Computed values

Crystal & Case & Functional & Remark & Increase in s-electron count within the atomic sphere relative to the same atom without the defect \\
\hline
amorphous Ga-Zn oxide (Ga:Zn = 1:5) & Ga atom (with a share of the trapped electrons; neighbours O at 1.89, 1.90 and 2.06 Å; nearest metal Zn at 2.42 Å; 3.33 Å from the defect) at interstitial H (charge -1; as a hydroxyl; nearest metals Ga at 2.4 Å, Zn at 2.4 Å, Zn at 2.8 Å, Zn at 3.0 Å and Zn at 3.1 Å) & r²SCAN & a learned potential made the glass; metals trap two of the electrons, and in HSE06 such forms are almost never as stable as charge +1; includes a lasting rearrangement of the glass & 0.14 \\
amorphous oxide of Ga and Zn in the atomic ratio 1:1 & Ga atom (with a share of the trapped electrons; neighbours O at 1.85, 1.88 and 2.09 Å; nearest metal Ga at 2.52 Å; 1.67 Å from the defect) at an O vacancy holding one H (charge -1; as H on metal; the missing O was bonded to 2 Ga and 1 Zn; nearest metals Ga at 1.2 Å, Ga at 1.7 Å, Zn at 2.7 Å, Ga at 3.5 Å and Zn at 3.6 Å) & r²SCAN & a learned potential made the glass; metals trap two of the electrons & 0.11 \\
a-InGaZnO (In:Ga:Zn = 5:1:6) & In atom (with a share of the trapped electrons; neighbours O at 2.07, 2.16, 2.24 and 2.38 Å; nearest metal In at 2.90 Å; 3.94 Å from the defect) at interstitial H (charge -1; as a hydroxyl; nearest metals Zn at 2.3 Å, Zn at 2.4 Å, Zn at 2.5 Å, In at 2.9 Å and Zn at 2.9 Å) & r²SCAN & a learned potential made the glass; it may ionize in a larger cell; metals trap two of the electrons, and in HSE06 such forms are almost never as stable as charge +1; includes a lasting rearrangement of the glass & 0.15 \\
amorphous oxide of In and Zn in the atomic ratio 5:1 & In atom (with a share of the trapped electrons; neighbours O at 2.15, 2.31 and 2.47 Å; nearest metal In at 2.91 Å; 2.2 Å from the defect) at an O vacancy holding one H (charge -1; as H on metal; the missing O was bonded to 4 In; nearest metals In at 2.0 Å, In at 2.2 Å, In at 2.3 Å, In at 2.4 Å and Zn at 3.3 Å) & r²SCAN & a learned potential made the glass; it may ionize in a larger cell; metals trap two of the electrons, and in HSE06 such forms are almost never as stable as charge +1 & 0.30 \\
amorphous oxide of In and Ga in the atomic ratio 2:1 & In atom (with a share of the trapped electrons; neighbours O at 2.15, 2.21, 2.34 and 2.45 Å; nearest metal Ga at 3.07 Å; 3.48 Å from the defect) at an O vacancy holding one H (charge -1; as H on metal; the missing O was bonded to 2 In and 1 Ga; nearest metals Ga at 1.8 Å, In at 2.0 Å, In at 2.4 Å, In at 3.4 Å and In at 3.5 Å) & r²SCAN & a learned potential made the glass; it may ionize in a larger cell; metals trap two of the electrons, and in HSE06 such forms are almost never as stable as charge +1; includes a lasting rearrangement of the glass & 0.22 \\
a-InGaZnO (In:Ga:Zn = 2:3:1) & In atom (with a share of the trapped electrons; neighbours O at 2.09, 2.16, 2.31 and 2.54 Å; nearest metal In at 2.83 Å; 4.63 Å from the defect) at interstitial H (charge -1; as a hydroxyl; nearest metals In at 2.6 Å, Ga at 2.6 Å, In at 2.7 Å, Ga at 2.8 Å and In at 2.8 Å) & r²SCAN & a learned potential made the glass; metals trap two of the electrons, and in HSE06 such forms are almost never as stable as charge +1; includes a lasting rearrangement of the glass & 0.12 \\
amorphous oxide of Ga and Zn in the atomic ratio 1:2 & Zn atom (with a share of the trapped electrons; neighbours O at 2.01, 2.14 and 2.19 Å; nearest metal Zn at 2.46 Å; 1.97 Å from the defect) at an O vacancy (charge 0; the missing O was bonded to 4 Zn; nearest metals Zn at 1.7 Å, Zn at 1.8 Å, Zn at 2.0 Å, Zn at 3.1 Å and Zn at 3.3 Å) & r²SCAN & a learned potential made the glass & 0.13 \\
amorphous oxide of In and Zn in the atomic ratio 2:1 & In atom (with a share of the trapped electrons; neighbours O at 2.09, 2.23, 2.28 and 2.32 Å; nearest metal Zn at 3.12 Å; 2.8 Å from the defect) at interstitial H (charge -1; as a hydroxyl; nearest metals In at 2.4 Å, In at 2.6 Å, Zn at 2.7 Å, Zn at 2.7 Å and In at 2.8 Å) & r²SCAN & a learned potential made the glass; it may ionize in a larger cell; metals trap two of the electrons, and in HSE06 such forms are almost never as stable as charge +1 & 0.14 \\